Zr2SiGeO8 (space group I-4m2) was studied in DFT-r2SCAN (remark: doubtful), where its average electron effective mass equals 1.78 m₀.
Within DFT-r2SCAN, Al2Ga3P2As3 (space group Cm, No. 8) (remark: doubtful: two programs disagree under PBEsol) is found to have an average electron effective mass of 0.34 m₀.
Within DFT-HSE06, FrTl2Cl3 (space group I4/mmm, No. 139) is found to have an average electron effective mass of 0.55 m₀.
Within PBEsol+U, LaCrF6 (space group Fm-3m, No. 225) (remark: doubtful) is found to have an average electron effective mass of 1.75 m₀.
MgZn2S2Te (space group Imm2, No. 44) was studied in DFT-PBEsol, where its average electron effective mass equals 0.16 m₀.
BaSbAsO6 (space group P312, No. 149) was studied in DFT-r2SCAN, where its average electron effective mass equals 0.45 m₀.
Y3ScRh4Te4 (space group P-43m, No. 215) was studied in mBEEF, where its average electron effective mass equals 0.13 m₀.
Within DFT-HSE06, a 2D slab of Ca2MnBr6 (space group C2/m, No. 12) (1L) is found to have an average electron effective mass of 0.98 m₀.
CsAlSe2 (space group C2/c, No. 15) was studied in DFT-PBEsol, where its average electron effective mass equals 0.26 m₀.
Within DFT-PBEsol, Zr2TiPt2NiGe3 (space group Imm2, No. 44) is found to have an average electron effective mass of 0.98 m₀.
MgNbOsGa (space group F-43m) was studied in DFT-r2SCAN, where its average electron effective mass equals 0.36 m₀.
Cd4TeSe2S (space group Pm, No. 6) was studied in DFT-PBEsol, where its average electron effective mass equals 0.06 m₀.